First-principles data

Formula & Symmetry & System & Theory & Defect formation energy [eV] \\
\hline
Ti$_4$NbNi$_3$Ge$_4$ & #6 & $\mathrm{Ni_{Ti}}^{×}$ center (next to 5 Ge), vs. pure elements, 24 atoms/cell & r2SCAN+rVV10 & 1.8 \\
BaMnWO$_6$ & #149 & $\mathrm{V_{O}}^{×}$ center, vs. pure elements, 27 atoms/cell & r2SCAN meta-GGA & 3.0 \\